DFT results

(101) surface of anatase TiO$_2$, initially clean, following adsorption of 2.6 HCl nm⁻², reaction HCl(g) → HCl(surface, split or whole), 1.16 nm^2 surface supercell; r2SCAN+rVV10 (remark: not checked against measurements); mean differential reaction energy over the range from zero to this coverage -1.21 eV; mean energy of reaction for raising the coverage from 1.7 per nm² to this value -1.25 eV